Calculated properties

When an O vacancy with added F near the interface of SiO2 on the polar faces of 4H-SiC (in a-SiO$_2$ 0.9 Å from interface 1, the Si-face 4H-SiC(0001)/a-SiO$_2$ interface) is calculated with r2SCAN meta-GGA (remark: one site in one model; not checked against measurements), the binding energy (positive if bound) relative to interstitial F 3.2 Å into the amorphous SiO2 (Fermi level at the VBM of 4H-SiC) is 5.35 eV and the binding energy (positive if bound) relative to interstitial F 3.2 Å into the amorphous SiO2 (Fermi level at mid-gap of 4H-SiC) is 2.74 eV.